DFT results

* cubic YAl2 (space group Fd-3m, No. 227), at the r2SCAN equilibrium geometry: LAK ballistic-limit conductance per cross-sectional area, current crossing the (001) plane 0.406 ×10¹⁵ S/m², ballistic-limit conductance per cross-sectional area, current crossing the (110) plane 0.414 ×10¹⁵ S/m², ballistic-limit conductance per cross-sectional area, current crossing the (111) plane 0.410 ×10¹⁵ S/m²
* amorphous InGaZnO4 of low density (4.75 g/cm³), O atom (bonded to 1 In, 1 Ga and 1 Zn; 3.08 Å from the defect) at an O vacancy holding one H (charge +1; as H on metal; the missing O was bonded to 2 In and 1 Ga; nearest metals Ga at 1.8 Å, In at 2.3 Å, In at 2.7 Å, Zn at 3.2 Å and In at 3.5 Å): r²SCAN (remark: not checked against measurements; a learned potential made the glass; without the cell's charged background, about 0.2 eV higher per unit of positive charge; with the core hole its sign may differ) O 1s XPS binding energy shift (initial-state approximation) referenced to the mean of all O sites in the defect-free film 0.61 eV, initial-state O 1s core-level binding energy shift relative to the same atom in the defect-free structure 0.35 eV
* amorphous Al2O3 with 7.2 OH/nm², reaction OH* + ethanedithiol → C2H5S2* + H2O (ethanedithiol = 1,2-ethanedithiol), A = 1.11 nm² per cell: r2SCAN+rVV10 (remark: not checked against measurements; one patch of a glass that a learned potential made; the slab has a lower form) reaction energy with the products still adsorbed, referenced to the separated reactants -0.81 eV, overall reaction energy, separated reactants to separated products -0.20 eV, E_des of the gaseous product 0.61 eV
* amorphous Ga-Zn oxide (Ga:Zn = 5:1), O atom (bonded to 3 Ga at 1.86 to 1.87 Å), defect-free, quenched sample 1: HSE06 on r2SCAN geometries (remark: such values missed their lab check; a learned potential made the glass) ¹⁷O QCC (C_Q) 5.95 MHz
* tetragonal Os4LaB4 (space group P42/n, No. 86), at the r2SCAN equilibrium geometry: LAK + Boltzmann transport with a constant relaxation time (remark: the same calculation in r2SCAN missed its lab check on Hall coefficients for a constant mean free path) initial slope dρ_H/dB of the ordinary Hall resistivity for B ∥ a at 295 K (negative if electron-like) 4.78 ×10⁻¹⁰ m³/C, initial slope dρ_H/dB of the ordinary Hall resistivity at 295 K for B ∥ c (negative if electron-like) 3.21 ×10⁻¹⁰ m³/C, direction-averaged ordinary low-field Hall coefficient RH at 295 K (negative for electrons) 4.26 ×10⁻¹⁰ m³/C
* polar Pca2₁ phase of ZrO2 with 3.12 cat.% Pb and compensating vacancies on 1.56% of O sites, 0 GPa, Zr31PbO63 quasirandom supercell, single configuration, single domain, 1-axis on the long axis, 3-axis on the polarization vector as defined from cubic fluorite: r²SCAN (remark: not checked against measurements) piezo coefficient d33 -1.5 pm/V, piezo coefficient d31 -3.9 pm/V, piezo coefficient d32 -3.8 pm/V, piezo coefficient d15 -3.9 pm/V, piezo coefficient d24 8.6 pm/V, effective piezoelectric coefficient d33,f of a clamped film along c -3.75 pm/V
* gaseous V(O)H2⁻, triplet, anion of: dihydridooxovanadium: B2GP-PLYP-D3(BJ)//ωB97X-D3(BJ) (remark: the singlet is spin-contaminated, so the true gap is probably about twice this) singlet energy relative to the triplet (without ZPE) 0.34 eV
* Si(111) surface with each topmost Si atom bonded to one H atom, etch step (*Si)Si(OH)3 + H2O(g) + H2O(g) → *SiH + H2O(g) + Si(OH)4(g) (H2O breaking the last Si-Si back bond, with a second H2O as the proton's relay; once the site has reacted with 2 H2O), simulation cell of 1.15 nm²: HSE06-D3(BJ)//r2SCAN+rVV10 (remark: its k-points omit Γ, so the gap may be too wide) calculated thin-slab energy gap before the reaction step, taking surface states into account 1.93 eV, pre-reaction highest occupied energy level of the slab with respect to vacuum -5.13 eV, slab LUMO energy vs. vacuum before the reaction step -3.20 eV
* the gas-phase dissociative ionization e⁻ + W(NMe2) → W + NMe2⁺ + 2 e⁻: B2GP-PLYP-D3(BJ)//ωB97X-D3(BJ) (remark: not checked against measurements; includes a large, rough spin-orbit shift; a ground state's spin is unsure; the ion is taken intact, though it has a lower isomer) thermodynamic threshold energy at 0 K 12.57 eV
* Cu interstitial in a-Si3N4, lowest-energy site per supercell, averaged over supercells: DD-PBE0 on r2SCAN geometries (remark: not checked against measurements; a learned potential made the glass; the guest binds to a flaw of the glass in some cells; an electronic state is unsure) (+1/+2) CTL above the VBM 0.64 eV
* alpha-tellurium dioxide (space group P41212, No. 92), Zn(i) defect: r²SCAN net atomic charge of Zn from Bader analysis, defect charge state +2 1.31 e, net atomic charge of Zn from Bader analysis, defect charge state 0 1.20 e
* L12 Al3Zr (space group Pm-3m): RPBE (remark: not checked against measurements) ballistic-limit conductance per cross-sectional area, current crossing the (001) plane 0.772 ×10¹⁵ S/m², ballistic-limit conductance per cross-sectional area, current crossing the (110) plane 0.770 ×10¹⁵ S/m², ballistic-limit conductance per cross-sectional area, current crossing the (111) plane 0.763 ×10¹⁵ S/m², direction-averaged specific Sharvin conductance 0.772 ×10¹⁵ S/m²
* reaction HBr + GaCl2(NH2)(H2O) → NH3 + GaBrCl2(H2O) in aqueous solution, 1 mol dm⁻³ in pure water, undissociated forms, no explicit solvent: ωB97M-V/C-PCM//B3LYP-D4 (remark: checked against only a few measurements) Gibbs free energy change for the reaction at 25 °C -8.2 kJ mol⁻¹
* amorphous SiO2 with 4.1 OH/nm², TaCl5 adsorbed, A = 1.45 nm² per cell: HSE06-D3(BJ)//r2SCAN+rVV10 (remark: not checked against measurements; one patch of a glass that a learned potential made; the slab has a lower form) adsorption energy for molecular (undissociated) adsorption, negative if favourable -1.23 eV
* amorphous HfO2 with 6.7 OH/nm², reaction O-H* + Ru(EtCp)(dmpd) → O-Ru(EtCp)* + Hdmpd (Ru(EtCp)(dmpd) = (2,4-dimethylpentadienyl)(ethylcyclopentadienyl)ruthenium), A = 1.19 nm² per cell: r2SCAN+rVV10 (remark: not checked against measurements; one patch of a glass that a learned potential made) reaction energy with the products still adsorbed, referenced to the separated reactants -0.77 eV, overall reaction energy, separated reactants to separated products 0.46 eV, E_des of the gaseous product 1.23 eV
* scission of surface-bound CH3C(O)CC(CH3)O into surface-bound CH3C(C)O and CH3CO on Ir(111): rev-vdW-DF2 (remark: not checked against measurements) ΔE_rxn (species adsorbed separately) -0.19 eV
* β-Si3N4(0001) with 6.0 NH2/nm² and 6.0 NH/nm², band of the N-H stretch of hydrogen-bonded NH2 bonded to two Si (the higher in wavenumber of 2 such; one mode per cell) at the reacting site before the step N-MoF5* + N2H4 → N-MoF4(NHNH2)* + HF (earlier: MoF6 binds at N-H and loses F as HF; one surface proton had also moved), in-plane cell area of 1.5 nm²: rev-vdW-DF2 (remark: such values missed their lab check in r2SCAN+rVV10) vibrational frequency in the harmonic approximation 2880 cm-1
* Mg substituting for Al at the Σ3 (112)[1-10] symmetric tilt grain boundary in CsCl-type NiAl, one solute atom per 0.80 nm²: GGA-PBEsol (remark: not checked against measurements) Rice-Wang change in cleavage work per impurity atom (negative when embrittling), impurity at its minimum-energy site on either cleaved surface -0.71 eV
* cubic germanium (Ge) (space group Fd-3m, No. 227), uniaxial tension along [100] superimposed on a constant hydrostatic tensile stress of 2 GPa, other stress components relaxed, stress and strain relative to the hydrostatic state: r²SCAN true stress at 30% tensile strain 16.1 GPa, true stress at 32.5% tensile strain 15.6 GPa
* CH3CH2CH2CH3 surface species on C54-TiSi2(131) with Si and Ti in the outermost layer (axis lengths a < b < c): detailed balance with unit sticking on rev-vdW-DF2 (remark: this method missed its lab check on binding energies) log10 of the desorption rate constant in s⁻¹ at 200 °C 9.2, log10 of the desorption rate constant in s⁻¹ at 300 °C 10.4, log10 of the desorption rate constant in s⁻¹ at 400 °C 11.3
* CO/AlN(10-10), clean surface, coverage 1.08 × 10¹⁴ cm⁻², molecular state: RPBE-D3//r2SCAN+rVV10 (remark: not checked against measurements) E_ads (negative for stable adsorption) -0.79 eV
* gas-phase reaction Rh(EtCp)(C2H4)2 → Rh(EtCp)(C2H4) + C2H4: PBE0-D3(BJ) (remark: not checked against measurements) bond strength as the dissociation enthalpy at T = 298 K 170.2 kJ mol⁻¹, ΔS of reaction at T = 298 K and p = 1 bar 172 J/(mol K)
* HI(ads) on the mixed Ni–Si termination of NiSi(010) (unit cell edges b < a < c): optB88-vdW//rev-vdW-DF2 (remark: the same calculation in rev-vdW-DF2 missed its lab check) adsorption energy (negative values indicate binding) -0.44 eV
* unsupported 8-cation-layer (011) slab cleaved from ferroelectric o-Hf0.5Zr0.5O2 (Pca21), polar along c, Hf and Zr ordered in alternate layers, after adsorption of 1 NH3 on each face of the 37 Å² cell: r2SCAN+rVV10 (remark: not checked against measurements; it may have no barrier to the lower form; only metastable) distance between cation planes 1 and 2, counting from the positively polarised side 1.440 Å, distance between cation planes 2 and 3, counting from the positively polarised side 1.991 Å, distance between cation planes 3 and 4, counting from the positively polarised side 1.709 Å, distance between cation planes 4 and 5, counting from the positively polarised side 1.908 Å, distance between cation planes 5 and 6, counting from the positively polarised side 1.669 Å, distance between cation planes 6 and 7, counting from the positively polarised side 1.938 Å